Computed values

A15 Nb3Al (space group Pm-3n), -0.5% uniaxial strain along [001] by DFT-r2SCAN -> D$_{calc}$ 7.283 g cm⁻³, mean nearest-neighbour (NN) spacing 2.649 Å, min. Al–1NN distance 2.897 Å, largest Al–ligand distance in the first coordination shell 2.902 Å, average transverse strain 0.273 % [experimental value: unstrained Nb3Al (A15, Pm-3n): density = 7.3 g/cm³]
B3 AlAs by DFT-PBEsol -> computed band gap 1.34 eV [experimental value: band gap = 2.16 eV (approximate)]
FePd4In5 (space group P4/mmm) by DFT (LDA) -> average DOS within approximately ±0.2 eV of the Fermi level 0.604 states/eV per atom, spin polarization ratio near the Fermi energy -40.60 %, largest on-site spin moment 1.907 μB
ScB$_3$N$_4$ (space group Amm2), Ima2 configuration by OFR2 -> reflectance at 589 nm 22.30 %, real part of the complex refractive index at 589 nm 2.786, Im(ñ) at 589 nm 0.097, real part of the complex refractive index at 193 nm 2.478
VNbN$_2$ (space group Pmm2) by DFT-r2SCAN -> mean atomic volume 9.7 Å^3/atom
TaRbP$_2$O$_8$ (space group C2/m) by DFT-HSE06 (remark: doubtful) -> electron effective mass m* 1.11 m₀
InCuAg$_2$S$_4$ (space group Aem2) by DFT-PBEsol -> average DOS within approximately ±0.4 eV of the Fermi level 0.612 states/eV per atom, total-energy difference E − E(ordered I-4) 5.653 meV atom⁻¹
Ga$_5$InAg (space group P4/mmm) by DFT-r2SCAN -> enthalpy of formation 0.11 eV atom⁻¹
SnAg$_3$Pt$_4$ (space group I4/mmm), +1.2% equibiaxial strain in (110) by DFT-r2SCAN -> strain energy per atom 3.500 meV atom⁻¹, avg. in-plane stress (+ = tension) 2.767 GPa
Pt$_9$MnNb$_2$ (space group P4/mmm) by PET-OMat-S (machine-learned potential) -> mean atomic volume 15.8 Å^3/atom
Zr2PdCu (space group P4/mmm), -1% uniaxial strain along [110] by PET-OMAD-S (machine-learned potential) -> mean atomic volume 17.4 Å^3/atom
ordered Hg$_{0.5}$Cd$_{0.5}$S$_{0.75}$Te$_{0.25}$ (space group P4mm) by DFT-PBEsol -> average DOS within approximately ±0.2 eV of the Fermi level 0.178 states/eV per atom
MoPO4 (space group Cmcm), at 15 GPa by DFT-r2SCAN (remark: not the ground state) -> bulk modulus K 161 GPa
CuKH$_3$ (space group I4/mmm), same cell size and shape as KAuH$_3$ by DFT-r2SCAN -> isotropic shear modulus μ (Hill approximation) 9.50 GPa, Young's modulus (Voigt–Reuss–Hill average) 19.80 GPa, C$_{11}$ 18.74 GPa, C$_{12}$ -2.98 GPa, C$_{13}$ 2.92 GPa, C$_{33}$ 24.04 GPa
SnSrF$_6$ (space group R-3m) by DFT-HSE06 -> computed band gap 7.13 eV
CdPt$_2$Mo (space group P4/mmm) by HISS -> computed band gap 0.00 eV
Ag$_3$Ni$_4$Co (space group Cmmm) by r2SCAN+rVV10 -> average DOS within approximately ±0.2 eV of the Fermi level 0.857 states/eV per atom, spin polarization ratio near the Fermi energy -69.54 %, largest on-site spin moment 2.186 μB
Pb$_{11}$SnAu$_2$Ni$_6$ (space group Pm) by r2SCAN+rVV10 -> mean atomic volume 21.9 Å^3/atom
BeZn2Se2Te (space group P3m1) by TM -> computed lowest direct band-gap energy E$_{dir}$ 0.944 eV
Ga5NAs4 (space group Imm2) by DFT-r2SCAN -> mean atomic volume 20.1 Å^3/atom
RhRb$_2$CsO$_4$ (space group I-4m2), [001] axis strained uniaxially by -3% by DFT-HSE06 -> total magnetic moment per atom 0.25 μB per atom
NiCoTa (space group Cmcm) by DFT-PBEsol -> bulk modulus K 253 GPa
ZrTlAl2 (space group P4/mmm) by MACE-MPA-0 (machine-learned potential) -> isotropic shear modulus μ (Hill approximation) 42.20 GPa, Young's modulus (Voigt–Reuss–Hill average) 109.2 GPa, C$_{11}$ 123.5 GPa, C$_{12}$ 67.16 GPa, C$_{13}$ 66.92 GPa, C$_{33}$ 145.7 GPa
YLaGeN$_2$O$_2$ (space group P3m1) by MACE-MPA-0 (machine-learned potential) -> enthalpy of formation -1.84 eV atom⁻¹